First-principles data

Task: estimate the B3LYP-D4/C-PCM result for the first transition structure for scission of the Sc-O bond of Sc(OH)F(H2O)-OSc(OH)2(H2O), a molecular model of Sc2O3, by the F⁻ ion in water (3 further explicit waters, etchant at 1 mol/L, a path on which the metal first binds the new group; at this point: Sc-F forms).
Answer: Sc–O_LG distance (LG: leaving group) 2.146 Å, magnitude of the imaginary wavenumber 113 cm⁻¹, interatomic distance r(Sc-F) for the developing bond 2.589 Å and angle between the incoming and leaving groups at the reaction center 78 degrees

Q: What does B3LYP-D4/C-PCM give for the intermediate in the aqueous cleavage of the Sc-O bond of Sc(OH)F(H2O)-OSc(OH)2(H2O) (a cluster model of Sc2O3) by HF with H3O⁺ (3 further explicit waters, etchant at 1 mol/L, its parts already together, a path on which the metal first binds the new group; at this point: with the bond whole and a new group other than water on the metal)?
A: The Sc–O_LG distance (LG: leaving group) is 2.136 Å.

Task: estimate the ωB97X-D3(BJ) result for gaseous ScOCl (name: chlorooxoscandium).
Answer: d(Sc–O) 1.658 Å, d(Sc–Cl) 2.366 Å and Cl-Sc-O bond angle 129 degrees

Q: What does B3LYP-D4/C-PCM give for the transition state in the aqueous cleavage of the Sc-O bond of ScF2(H2O)-OSc(OH)2(H2O) (a cluster model of Sc2O3) by acid hydrolysis with H3O⁺ (3 further explicit waters, etchant at 1 mol/L, hydrolysis; at this point: Sc-O breaks)?
A: The Sc–O_LG distance (LG: leaving group) is 3.033 Å and the magnitude of the imaginary wavenumber is 100 cm⁻¹.

Task: estimate the ωB97X-D3(BJ) result for the gas-phase reaction ScCl3 + CH3OH → Sc(CH3O)Cl2 + HCl.
Answer: Sc-O bond length in the first product (bond formed by the reaction) 1.82 Å, Mayer bond order of the new Sc-O bond in the first product 1.03, Hirshfeld atomic charge of scandium in product 1 0.74 e, distance between the newly bonded H and Cl atoms in the second product 1.28 Å and Mayer bond order of the new H-Cl bond in the second product 0.99

Task: estimate the ωB97X-D3(BJ) result for gaseous Sc(OMe)3⁻ (doublet, anion of: trimethoxoscandium).
Answer: center–ligand internuclear distance R(Sc–O) 1.922 Å and O–Sc–O angle 114 degrees

Q: What does B3LYP-D4/C-PCM give for the fourth transition state in the aqueous cleavage of the Sc-O bond of Sc(OH)2(H2O)-OSc(OH)2(H2O) (a cluster model of Sc2O3) by HF2⁻ (3 further explicit waters, etchant at 1 mol/L, a path on which the metal first binds the new group; at this point: Sc-O breaks)?
A: The Sc–O_LG distance (LG: leaving group) is 2.897 Å and the magnitude of the imaginary wavenumber is 112 cm⁻¹.

Task: estimate the B3LYP-D4/C-PCM result for the first intermediate on the reaction path for Sc–O cleavage by HF2⁻(aq) in Sc2O3 modeled as the Sc(OH)2(H2O)-OSc(OH)2(H2O) cluster (3 further explicit waters, etchant at 1 mol/L, a path on which the metal first binds the new group; at this point: with the bond whole and a new group other than water on the metal).
Answer: Sc–O_LG distance (LG: leaving group) 2.173 Å, new-bond length d(Sc–F) 1.966 Å and angle between the newly formed bond and the leaving-group bond 174 degrees